With DD-r2SCAN, we obtain for F on O's site next to Sc on Hf's site in monoclinic HfO2 [P21/c] (in its lowest form at each charge) (remark: not checked against measurements) a V_rel (q = -1, EF = VBM) of 4.1 Å3 and a relaxation volume ΔV_rel of the -1 charge state, Fermi energy at the conduction band edge of 2.8 Å3. Calculations on the reaction Zr-O-H* + Zr(NMe2)4 → Zr-O-Zr(NMe2)3* + HNMe2 (next cycle's ligand exchange; following O-H* + ZrCl4 → O-ZrCl3* + HCl and then O-ZrCl3* + H2O → O-ZrCl2(OH)* + HCl and then O-ZrCl2(OH)* + H2O → O-ZrCl(OH)2* + HCl and then O-ZrCl(OH)2* + H2O → O-Zr(OH)3* + HCl; the grafted Zr is bonded to one O and one OH of the surface) on α-cristobalite SiO2(101) slab with 4.9 single Si–OH groups per square nanometer of surface (lateral cell size 1.63 nm²) with HSE06-D3(BJ)//r2SCAN+rVV10 yield a calculated thin-slab band gap with surface states for the starting surface of 7.48 eV, a position of the slab's highest filled level on the vacuum scale prior to the reaction step of -8.62 eV, a lowest unoccupied energy level of the starting slab with respect to vacuum of -1.14 eV, a calculated thin-slab Eg at the TS including surface states of 4.56 eV, a calculated gap between the highest occupied and lowest unoccupied levels of the reacted thin slab (surface states included, any gaseous product removed) of 4.28 eV and an ε_HOMO of the product slab relative to the vacuum level after removal of any volatile product of -5.55 eV.